## Ag2CdSiTe4 [I-42m, #121], (112) face, terminated by Te over Ag2CdSi, from the bulk band edges
HSE results
valence band maximum below the vacuum level: 6.13 eV